PET-OMat-S (machine-learned potential) predicts that Ag5Cu in P4/mmm, no. 123 has a mean atomic volume of 16.8 Å3/atom.